DFT (r2SCAN) run on SmY2Ta3O12 (C2/c) finished: electronic permittivity = 4.29, lowest optical vibration at Γ = 51 cm⁻¹, highest vibration at Γ, with the longitudinal shift = 834 cm⁻¹, lowest polar vibration = 144 cm⁻¹, static birefringence = 1.91
HSE06, on the structure from r²SCAN+U run on Al₂CrO₁₂V₃ (C2/m) finished: electronic permittivity = 4.78
hybrid DFT (HSE06) run on CCa₂Mg₂N₄ (P6₃/mmc) finished: electronic permittivity = 4.10, lowest optical vibration at Γ = 26 cm⁻¹, highest vibration at Γ, with the longitudinal shift = 2285 cm⁻¹
DFT (r2SCAN) run on CuLiO (I4₁/acd) finished: electronic permittivity = 5.27, lowest optical vibration at Γ = 77 cm⁻¹, highest vibration at Γ, with the longitudinal shift = 658 cm⁻¹
DFT (LDA) run on BaLaO₆ScZr (P2₁/m) finished: electronic permittivity = 5.02, lowest optical vibration at Γ = 77 cm⁻¹, highest vibration at Γ, with the longitudinal shift = 755 cm⁻¹, mean frequency of the polar vibrations = 152 cm⁻¹
DFT (r2SCAN) run on AcN (P6₃mc) finished: electronic permittivity = 6.32, lowest optical vibration at Γ = 65 cm⁻¹, highest vibration at Γ, with the longitudinal shift = 495 cm⁻¹, mean frequency of the polar vibrations = 322 cm⁻¹
hybrid DFT (HSE06) run on LaO₆Ta₃ (P6₃22) finished: electronic permittivity = 7.22, lowest optical vibration at Γ = 49 cm⁻¹, highest vibration at Γ, with the longitudinal shift = 694 cm⁻¹
DFT (r2SCAN) run on MnP₅Si (Cm) finished: electronic permittivity = 16.46, lowest optical vibration = 231 cm⁻¹, highest vibration at Γ, with the longitudinal shift = 532 cm⁻¹, largest principal refractive index = 4.11, mean Born charge of Mn = -7.22 e
HSE06, on the structure from r²SCAN+U run on rhombohedral BiFeO₃ (R3c) finished: electronic permittivity = 6.34
DFT (r2SCAN) run on Ca2ScTaO6 (P-1) finished: electronic permittivity = 4.35, lowest optical vibration at Γ = -21 cm⁻¹, highest vibration at Γ, with the longitudinal shift = 835 cm⁻¹
r²SCANh run on In2AlP3 (P3m1) finished: electronic permittivity = 8.24, lowest optical vibration at Γ = 53 cm⁻¹, highest vibration at Γ, with the longitudinal shift = 462 cm⁻¹
HSE06, on the structure from r²SCAN+U run on Cr2Ti2O7 (P-1) finished: electronic permittivity = 5.50
DFT (r2SCAN) run on CoNaO₆SmTa (Pmn2₁) finished: electronic permittivity = 6.12, lowest optical vibration = 71 cm⁻¹, highest vibration at Γ, with the longitudinal shift = 934 cm⁻¹, largest principal refractive index = 2.57, largest principal Born charge of Ta = 9.24 e
r²SCANh run on B-O₅Ta₂ finished: electronic permittivity = 4.86, lowest optical vibration at Γ = 87 cm⁻¹, highest vibration at Γ, with the longitudinal shift = 1003 cm⁻¹; vs experiment: O5Ta2 (phase not stated): electronic permittivity = 4.84 (from refractive index squared)
r²SCANh run on MgSe₈Zn₇ (F4̄3m) finished: electronic permittivity = 5.78, lowest optical vibration at Γ = 55 cm⁻¹, highest vibration at Γ, with the longitudinal shift = 321 cm⁻¹
DFT (r2SCAN) run on AsBiO₃ (P2₁/c) finished: electronic permittivity = 5.03
HSEsol run on AgAs₂LiTh (P3m1) finished: electronic permittivity = 12.46, lowest optical vibration at Γ = 81 cm⁻¹, highest vibration at Γ, with the longitudinal shift = 372 cm⁻¹
r²SCANh run on CdO₃Ti (Pmc2₁) finished: electronic permittivity = 5.71, lowest optical vibration at Γ = 39 cm⁻¹, highest vibration at Γ, with the longitudinal shift = 802 cm⁻¹
DFT (r2SCAN) run on Ba₆Hf₅O₁₈Ti (C2/m) finished: electronic permittivity = 4.56, lowest optical vibration = 85 cm⁻¹, highest vibration at Γ, with the longitudinal shift = 803 cm⁻¹
DFT (r2SCAN) run on BiLaO₈V₂ (I4̄) finished: electronic permittivity = 5.40, lowest optical vibration at Γ = 24 cm⁻¹, highest vibration at Γ, with the longitudinal shift = 902 cm⁻¹, mean frequency of the polar vibrations = 28 cm⁻¹
hybrid DFT (HSE06) run on HfO₆Po₂ (Immm) finished: electronic permittivity = 6.36, lowest optical vibration at Γ = -34 cm⁻¹, highest vibration at Γ, with the longitudinal shift = 605 cm⁻¹
r²SCAN+U run on tetragonal O₃W (P4/ncc) finished: electronic permittivity = 5.60, lowest optical vibration = -100 cm⁻¹, highest vibration at Γ, with the longitudinal shift = 1079 cm⁻¹, largest principal refractive index = 2.50, largest principal Born charge of W = 10.57 e; vs experiment: O3W (P21/c): electronic permittivity = 5 (300 K)
DFT (r2SCAN) run on Mg₇O₂₄Si₈ (C2/m) finished: electronic permittivity = 2.52, lowest optical vibration at Γ = 78 cm⁻¹, highest vibration at Γ, with the longitudinal shift = 1180 cm⁻¹
HSE06, on the structure from r²SCAN+U run on CrNbO₄ (C2/m) finished: electronic permittivity = 4.53
r²SCANh run on F₅NWZn (P4) finished: electronic permittivity = 2.61, lowest optical vibration at Γ = 91 cm⁻¹, highest vibration at Γ, with the longitudinal shift = 1138 cm⁻¹
DFT (r2SCAN) run on Al₂GeO₁₃SiSnTi₂ (P3) finished: electronic permittivity = 3.66, lowest optical vibration at Γ = 108 cm⁻¹, highest vibration at Γ, with the longitudinal shift = 1219 cm⁻¹
r²SCANh run on AuGaS₂ (Ibam) finished: electronic permittivity = 5.97, lowest optical vibration at Γ = 51 cm⁻¹, highest vibration at Γ, with the longitudinal shift = 397 cm⁻¹
HSE06, on the structure from r²SCAN+U run on MnTe2O5 (Pbcn) finished: electronic permittivity = 4.11
hybrid DFT (HSE06) run on anatase O₂Ti (I4₁/amd) finished: electronic permittivity = 5.29, lowest optical vibration at Γ = 137 cm⁻¹, highest vibration at Γ, with the longitudinal shift = 883 cm⁻¹; vs experiment: electronic permittivity = 6.25 (anatase, at 600 nm)
DFT (r2SCAN) run on BiMgS₄Si (P4/nnc) finished: electronic permittivity = 5.69, lowest optical vibration at Γ = 39 cm⁻¹, highest vibration at Γ, with the longitudinal shift = 552 cm⁻¹, lowest polar vibration = 47 cm⁻¹, static birefringence = 1.54
r²SCANh run on BaGa2O4 (P-31m) finished: electronic permittivity = 3.12, lowest optical vibration at Γ = -44 cm⁻¹, highest vibration at Γ, with the longitudinal shift = 913 cm⁻¹
PBEsol+U run on MnZrF6 (R-3) (remark: relaxed again into space group Fm-3m, with a volume 22% larger than its try's) finished: electronic permittivity = 2.15, lowest optical vibration = 20 cm⁻¹